| Crystal | Space group | Theory | Remark | Result |
|---|---|---|---|---|
| 4H-Ag | P63/mmc | r²SCAN | - | basal-plane resistivity scaling figure of merit (ρ0λ) 8.552 10⁻¹⁶ Ω m²; ρ0λ along c 8.770 10⁻¹⁶ Ω m² |
| Cu3Au-type Cu3Pt | - | SevenNet-l3i5 (machine-learned potential) | without LO-TO splitting | maximum zone-center phonon frequency (no LO-TO splitting) 225 1/cm |